With HSE06, we obtain for an O vacancy holding one H in amorphous In-Ge oxide (In:Ge = 5:1) (remark: a learned potential made the glass; not checked against measurements; leaves out levels buried in the valence band; some of its traps are shallow in r2SCAN, and may ionise in a larger cell) an inter-site standard deviation of the occupied defect-state Kohn-Sham eigenvalue, charge -1 of 0.38 eV.
With binary-encounter-Bethe (BEB) theory on G0W0 levels//ωB97X-D3(BJ), we obtain for gaseous MoO2H(iPr-amd) (name: (N,N'-diisopropylacetamidinato)hydridodioxomolybdenum) (remark: not checked against measurements) a maximum total electron-impact ionization cross section of 34.4 Å² and an electron ionization (EI) cross-section peak energy of 78 eV.
Calculations on the reaction Rh(acac)(cod)* → Rh(cod)* + acac* on Rh(111) precovered with 5.1 O per nm² (1.57 nm² cell, acac: acetylacetonate, cod: 1,5-cyclooctadiene) with r²SCAN+rVV10//rev-vdW-DF2 (remark: the same calculation in rev-vdW-DF2 missed its lab check on clean surfaces' barriers; DFT didn't follow the whole path; the slab's lower magnetic state isn't used; the clean surface's value is doubtful) yield a transition-state energy relative to that on the clean surface, both referenced to the gas phase of 0.60 eV.
Calculations on gaseous Ru(NH2)2Cl2(CO)2 with ωB97X-D3(BJ) yield a dipole moment μ of 5.72 D.
With ωB97M-V/SMD//B3LYP-D4 with no outer waters, we obtain for the aqueous conversion of [MoO(H2PO4)(OH)2(H2O)2] (distorted octahedral, doublet, ligand bound by 1 phosphoryl O, protonated at phosphoryl O ×2) to [MoO(H2PO4)(OH)2(H2O)] (square pyramidal, doublet, ligand bound by 1 phosphoryl O, protonated at phosphoryl O ×2) (balanced by liquid water; ligand, in any protonation state: phosphate) (remark: not checked against measurements) a change in standard Gibbs free energy at 25 °C of 4.4 kJ/mol.
Calculations on the reaction Rh(CH2CHCH2)(CO)2* → Rh(CH2CHCH2)(CO)* + CO* on Si-terminated MnP-type RhSi(011) (axes b < a < c) precovered with 7.6 CH3 per nm² (1.58 nm² cell) with RPBE//rev-vdW-DF2 (remark: the layer rearranges into a higher form than its reference, and a lower one may exist; the barrier may be far too high, as the path may not begin at the reactant's lowest pose; the search may have missed a lower arrangement of the layer; the reactant is unbound in this method, so this means little) yield a forward activation barrier from the adsorbed reactant of 0.72 eV.
With PBEsol on HSE06 geometries, we obtain for Ca on Al's site next to Sc on Al's site in wurtzite AlN [P63mc] (charge 0, spin 1/2, about C1 symmetry, nucleus: Sc with 5 N at 2.01 to 2.88 Å, part of the defect, 4.0 Å from the atom with the most spin) (remark: not checked against measurements) a ⁴⁵Sc quadrupolar coupling constant C_Q of -9.14 MHz.
Calculations on the gas-phase ligand exchange BCl(CH2CH3)2 + Zn(C2H5)2 → B(CH2CH3)3 + Zn(C2H5)Cl with CCSD(T)//ωB97X-D3(BJ) (remark: not checked against measurements) yield a reaction enthalpy ΔH_r (298 K) of -68.6 kJ/mol.
Calculations on SiH3(NiPr2) adsorbed on hydroxylated bixbyite In2O3(111) with 3.4 × 10¹⁴ bridging OH per cm² (coverage 0.56 per nm², intact) with r²SCAN+rVV10 (remark: at best metastable, as a reacted form is lower in r2SCAN+rVV10; a bond of the surface opens) yield a d_min(H_ads-In_surf) of 1.97 Å, a d_min(Si_ads-O_surf) of 1.77 Å, a largest change in d(Si–H) from the free to the adsorbed molecule of 0.093 Å, a largest change in d(Si–N) from the free to the adsorbed molecule of 0.021 Å and a largest change in d(C–N) from the free to the adsorbed molecule of 0.013 Å.
With HSE06, we obtain for a pair made of substitutional Ge on the Zr site and substitutional Ge on the Zr site (GeZr–GeZr) in monoclinic zirconium(IV) oxide [P21/c, No. 14] (charge +1, spin 1/2, about Ci symmetry, nucleus: Ge with 5 O at 1.82 to 1.96 Å, part of the defect, 1.85 Å from the atom with the most spin, mean of 2 alike) (remark: the isotropic part lacks core polarization) an isotropic component of the germanium-73 hyperfine tensor of 12.0 MHz and a ⁷³Ge dipolar hyperfine constant T (A∥ = a_iso + 2T) of 0.25 MHz.
With rev-vdW-DF2, we obtain for the band of the symmetric C-H stretch of CH2 bonded to C and Mo (one mode per cell) at the reacting site after the step O-MoCl4* + BEt3 → O-MoEtCl3* + BEt2Cl (earlier: MoCl5 binds at O-H and loses Cl as HCl) on (101)-oriented alpha-cristobalite SiO2 with 4.9 Q3 Si-OH surface sites per nm² (1.6 nm² cell) (remark: not checked against measurements; the product may have lower forms) an absolute IR intensity A per cell (E-field perpendicular to the surface) of 4.1 km/mol.
With r²SCAN, we obtain for substitutional Ir on the Ga site (IrGa) in gallium monophosphide (net spin 3 μB at charge -1 and 2 μB at charge -2) (remark: the spin is unsure; this method missed its lab check) a double acceptor level (-/2-) above E_v of 1.55 eV and a double acceptor level (-/2-) below E_c of 0.30 eV.
With RPBE//rev-vdW-DF2, we obtain for HCOOH adsorbed on the Ru(10-15) surface precovered with 8.9 × 10^14 CO/cm² (1.35 nm² cell) (remark: the same calculation in rev-vdW-DF2 missed its lab check on clean surfaces; the layer rearranges into a higher form than its reference, and a lower one may exist; the search may have missed a lower arrangement of the layer) an energy of adsorption (negative = exothermic) of 0.38 eV.
With r²SCAN with HSE06 band edges, we obtain for Pb on Mg's site in rutile MgF2 [P42/mnm] (with the pure elements as reservoirs) (remark: not checked against measurements) a defect formation enthalpy with the Fermi energy at midgap of 5.62 eV and a most stable charge state with the Fermi level at midgap of 0.00 e.
With rev-vdW-DF2, we obtain for the band of the O-H stretch of OH bonded to Ga and In (one mode per cell) at the reacting site before the step O-H* + ZnEt2 → O-ZnEt* + C2H6 on a-InGaZnO4 with 6.9 surface OH sites per nm² (1.2 nm² cell) (remark: such values missed their lab check in r2SCAN+rVV10; one small patch, and a learned potential made the glass) a harmonic frequency of 3668 cm-1.
Calculations on a Zn atom (neighbours O at 1.93, 1.93 and 1.95 Å; H at 1.68 Å; nearest metal In at 3.15 Å; 1.68 Å from the defect) at interstitial H (charge -1; as H on metal; nearest metals Zn at 1.7 Å, In at 1.9 Å, Zn at 2.2 Å, Zn at 3.3 Å and In at 3.5 Å) in amorphous In-Ga-Zn oxide (In:Ga:Zn = 5:1:6) with LAK on r²SCAN geometries (remark: such values missed their lab check; a learned potential made the glass; usually not the lowest form at this charge; the sign means little, as η is near 1) yield a ⁶⁷Zn quadrupolar coupling constant C_Q of -13.0 MHz and a η (EFG) of 0.95.
With ωB97M-V//r²SCAN+rVV10, we obtain for the reaction Al* + F* + CH4(g) → Al(CH3)* + HF(g) at a top Al atom (originally bonded to 3 F and 3 O) on fluorinated α-Al2O3(0001) with 10.2×10¹⁴ F/cm² (in a rebuilt form of the surface, 1.37 nm² cell) (remark: not checked against measurements; a state may be metastable; the surface has many rebuilt forms, and lower ones may exist) a ligand uptake energy (negative = exothermic) of 1.94 eV.
Calculations on an Au atom dissolved interstitially in amorphous InGaZnO4 (mean over cells' lowest sites) with PBEsol on r²SCAN geometries (remark: not checked against measurements; a learned potential made the glass) yield a transition level (3+/+) above E_v of 0.15 eV.
With ωB97M-V/SMD//B3LYP-D4, we obtain for the second intermediate in the aqueous cleavage of the Si-Si bond of SiF3-Si(GeH3)3 (a cluster model of SiGe) by OH⁻ (3 further explicit waters, etchant at 1 mol/L, associative path; at this point: adduct) a Si-Si WBO (bond to leaving group) of 0.74, an IAO net charge q(Si) of the central atom of 1.71 e and a leaving Si atom charge (IAO) of -0.14 e.
With r²SCAN+rVV10, we obtain for a gain peak (mostly the umbrella of CH3 bonded to Si) in the infrared difference spectrum (after less before, reacting groups only, field normal to the surface, 20 cm-1 line width) of the step SiHMe3 → SiMe3* + H* on clean (110) surface of molybdenum (1.1 nm² cell) (remark: not checked against measurements; the product may have lower forms) a height-matched single-line IR intensity gained per simulation cell of 1.9 km/mol.
Calculations on tetragonal Hf0.5Zr0.5O2:Al,P (P42/nmc, 6.25% Al and 6.25% P relative to all cations) (stress-free, one quasi-random Hf14Zr14Al2P2O64 cell) with LDA (remark: the same calculation in r2SCAN+rVV10 missed its lab check; the tetragonal cell is distorted, and is tetragonal only on average) yield a mean static dielectric constant at fixed strain of 30.7, a smallest principal component of the clamped static dielectric tensor of 19.7, a middle principal static relative permittivity at fixed strain of 30.9 and a largest principal static dielectric constant at fixed strain of 41.5.
With CCSD(T)//ωB97X-D3(BJ), we obtain for the gas-phase dissociative ionization e⁻ + Ni(MeCp)(OH) → Ni(MeCp) + OH⁺ + 2 e⁻ (remark: not checked against measurements) an E_th (thermochemical, 0 K) of 17.10 eV.
Calculations on gaseous Se(NHMe)(NEtMe)⁺ (doublet, cation of: (ethylmethylamido)(methylamido)selenium) with ωB97X-D3(BJ) (remark: the ion is at best metastable) yield a ZPE correction of 4.529 eV.
With r²SCAN, we obtain for a pair made of substitutional P on the Si site and substitutional Al on the Si site (PSi–AlSi) in 4H-carborundum (4H polytype, charge 0, C1 symmetry, atom: the defect's P, with 4 C as neighbours) an Einstein wavenumber ν̃_E in the stiffest direction with the remaining atoms held fixed of 540 cm-1, a second-highest vibrational wavenumber from the single-atom partial Hessian (all other atoms frozen) of 511 cm-1 and a lowest principal Einstein frequency of the atom with the rest of the lattice held fixed of 505 cm-1.